Computed values

| Compound | Space group | Theory | Plasma frequency anisotropy (ω_p,max − ω_p,min) [eV] |
|---|---|---|---|
| LaTe2S | Cmcm, #63 | PBEsol | 7.65 |